{"formula": "B2 AlY", "case": "(110) surface, film thickness 12.6 Å", "xc": "r²SCAN", "work function [eV]": 3.51}
{"formula": "Fe2Co3", "case": "(0001) surface slab, ≈8-Å-thick layer, film plane {111} in the underlying cubic frame, outermost Co exchanged for Mn", "xc": "HSE", "remark": "doubtful: the result may owe much to the strain of another method's geometry", "work function [eV]": 3.49}
{"formula": "NbAu2Zn3", "sg": "P4/mmm", "case": "(101) surface, film thickness 5.5 Å", "xc": "WC", "work function [eV]": 4.31}
{"formula": "Mg3RhAg2", "sg": "P4/mmm", "case": "(110) surface, film thickness 11.2 Å", "xc": "HSE", "work function [eV]": 3.96}
{"formula": "Ca3CrN3", "sg": "Cmcm", "case": "(001) surface, film thickness 10.0 Å", "xc": "GGA-PBEsol", "work function [eV]": 2.91}
{"formula": "La2AgSi2", "sg": "C2/m", "case": "(010) surface, film thickness 6.6 Å", "xc": "r²SCAN", "work function [eV]": 3.32}
{"formula": "Sc2HfP2", "sg": "P4/mbm", "case": "(100) surface, film thickness 13.8 Å", "xc": "HSE12", "work function [eV]": 3.92}
{"formula": "Rh3Co7", "sg": "Amm2", "case": "(110) surface, film thickness 5.8 Å", "xc": "GGA-PBEsol", "work function [eV]": 4.71}
{"formula": "Fe2Ni", "sg": "Cmcm", "case": "(001) surface, 6.8 Å film", "xc": "GGA-PBEsol", "work function [eV]": 4.50}
{"formula": "La3Pd2NiSn3", "sg": "P-62m", "case": "(10-10) surface, film thickness 6.6 Å", "xc": "r2SCAN+rVV10", "work function [eV]": 2.69}
{"formula": "Fe3Co2Ni", "sg": "P3m1", "case": "(11-20) surface, film thickness 6.1 Å", "xc": "HISS", "remark": "not the ground state", "work function [eV]": 3.71}
{"formula": "ScAu8Ag2", "case": "(100) film, about 14 Å thick (on the ordered crystal's own axes), with Li for the outermost Ag", "xc": "HSE", "work function [eV]": 3.52}